Task: estimate the r2SCAN+D3(BJ)-ATM result for InAl<sub>3</sub>PAs<sub>3</sub> in Pmm2, #25 (-3% uniaxial deformation along [010], cell otherwise fixed).
Answer: min. optical phonon freq. at Γ (imag. as negative) 57.76 cm-1, average high-frequency dielectric constant 8.548 and directionally averaged long-wavelength refractive index 2.924

Q: What does r²SCAN give for InGa<sub>3</sub>PSb<sub>3</sub> in P3m1, #156 (uniaxial strain ε = -2% along [1-100])?
A: The volume is 27.9 Å3/atom.

Q: What does PBEsol give for CsLi<sub>2</sub>Sb in R-3m, #166?
A: The volume is 31.1 Å3/atom.

Q: What does MS1 give for Cd<sub>3</sub>Hg<sub>3</sub>Se<sub>2</sub>TeS<sub>3</sub> in Cm, #8?
A: The calculated bandgap is 0.00 eV.